Computed values

## PdPt5B4 [C2]
BLYP results
remark: doubtful: it includes the strain energy of another functional's geometry
energy of mixing ΔE_mix (reference states: Pt3B2 and Pd3B2, both in space group R-3c): -16.04 meV atom⁻¹